Computed values

At the HSE06 level, tetragonal Lu$_{2}$Cd(NO$_{3}$)$_{8}$ (I$\bar{4}$) shows a formation energy of -0.8 eV per atom.

According to r2SCAN, tetragonal Ti$_{5}$Co$_{2}$Pd$_{13}$ intermetallic (P4/m) has a density of 10.04 g/cm³, an energy above competing phases of 36 meV/atom, a cohesive energy of 4.87 eV/atom and a states at Fermi level of 0.35 per eV per atom.

According to r2SCAN, orthorhombic iron indium oxide FeInO$_{3}$ (Pna2$_{1}$) has a net magnetic moment of 0.0 μB per atom.

At the r²SCAN+U level, the (10$\bar{1}$0) surface of trigonal strontium manganese oxide SrMn$_{7}$O$_{8}$ (P3m1) shows a surface energy of 0.8 J/m².